Computed values

[r2SCAN with semicore states] amorphous InGaZnO₄ with a low mass density of 4.75 g cm⁻³, Zn atom (bonded to 3 O at 1.87 to 1.91 Å), defect-free, quenched sample 2 (remark: such values missed their lab check; a learned potential made the glass): quadrupole coupling C_Q of ⁶⁷Zn = 58.4 MHz